adsorbate-free Co(0001), surface Co atom (bonded to H and 9 Co, and to B of the adsorbate; 0.1 Å above the adsorbate-free surface's top heavy atom; one of 2 alike) beside the adsorbed product of the step BH3 → BH2* + H*, 1.19 nm⁻² coverage
functional: RPBE ΔSCF on r2SCAN+rVV10 geometries
remark: its lab check passed, but had no case like this; its calibration, in a metal, may not carry over; the product may have lower forms; about the mean of a spin-split line
Co 2p3/2 binding energy (referenced to the Fermi level, calibrated to one measured line): 778.20 eV

Al(C₂H₅)(acetylacetonato) adsorbate on Al/Ru-terminated RuAl(110), acac: acetylacetonate
functional: rev-vdW-DF2
minimum adsorbate–surface Al–Ru distance: 2.50 Å
nearest-neighbour distance from adsorbate Al to surface Al: 2.78 Å
minimum adsorbate–surface C–Ru distance: 2.19 Å
minimum adsorbate–surface H–Ru distance: 1.84 Å
minimum adsorbate–surface C–Al distance: 2.52 Å
minimum adsorbate–surface O–Al distance: 1.94 Å